Simulation summary

* HgCdPBr (Pmm2, #25): GW (G0W0 from PBE) calculated energy band gap 1.85 eV
* SnGeSTe (Cm, #8), -1% uniaxial strain along [010]: PBE0@PBE calculated energy band gap 1.24 eV
* SrCaPI (Pmm2), at 3 GPa: optB88-vdW calculated energy band gap 0.83 eV
* AlGaAsSb (R3m, #160), +2% biaxial strain in the (10-10) plane: GW (G0W0 from PBE) calculated energy band gap 0.75 eV
* TiCo2Al3 (P-3m1): DFT-PBE D_calc 4.951 g/cm^3, mean nearest-neighbour distance 2.530 angstrom, lattice constant a 2.773 angstrom, cell parameter along the c axis 12.42 angstrom, mean distance d_avg of the 12 nearest atoms from the Co site 2.630 angstrom
* Ag2Br3 (R-3c, #167): GFN1-xTB (tight binding) electronic DOS in a window of about ±0.2 eV centered on the Fermi energy 1.139 states/eV per atom
* Fe2GeSi (P-6m2), +3% biaxial strain in the (0001) plane: DFT-PBEsol lattice constant a 5.014 angstrom, cell parameter along the c axis 7.527 angstrom, D_calc 6.455 g/cm^3, mean nearest-neighbour distance 2.383 angstrom, minimum distance from Ge to its nearest neighbors 2.401 angstrom, longest Ge–neighbour distance in the first coordination sphere 2.507 angstrom
* LiNaC2 (Imm2, #44), +1% biaxial strain in the (010) plane: PET-OMAD-S (machine-learned potential) volume per atom 15.3 Å^3/atom
* GaIn3H12 (R-3m, #166): DFT (LDA) ΔEf 0.15 eV/atom
* Mg2HgSeTe2 (P3m1, #156): DFT-PBEsol electron effective mass m* 0.06 mₑ
* BiSbSe3 (R3m), -0.5% biaxial strain in the (0001) plane: PBE+D3(BJ) strain energy per atom 0.373 meV atom⁻¹, mean in-plane stress (negative in compression) -0.441 GPa
* Ge2SSe (P4/mmm, #123): PW91 C44 25.07 GPa